Computed values

Q: What does DFT-r2SCAN give for Ba4PdO6 (R-3c)?
A: The rms thermal displacement of Ba atoms parallel to c at 298 K is 0.088 Å, the √⟨u_⊥c²⟩ of Ba at 298 K is 0.090 Å, the rms thermal displacement of Pd atoms parallel to c at 298 K is 0.064 Å, the √⟨u_⊥c²⟩ of Pd at 298 K is 0.067 Å, the rms thermal displacement of O atoms parallel to c at 298 K is 0.091 Å and the √⟨u_⊥c²⟩ of O at 298 K is 0.094 Å.

Q: What does r²SCAN + spin-orbit coupling give for free carriers (electrons) in As1 Er1 O1 Zn1 (P4/nmm)?
A: The maximum power factor divided by relaxation time at 300 K is 18 ×10¹⁰ W/(m K² s), the maximum power factor divided by relaxation time at 600 K is 58 ×10¹⁰ W/(m K² s) and the maximum power factor divided by relaxation time at 900 K is 100 ×10¹⁰ W/(m K² s).